We ran r²SCAN on ZnSiSb2 (space group I-42d) and found that its volume is 27 Å^3/atom.

We ran PBEsol on Y<sub>2</sub>Hf<sub>2</sub>N<sub>3</sub> (space group #166) and found that its volume is 15 Å^3/atom.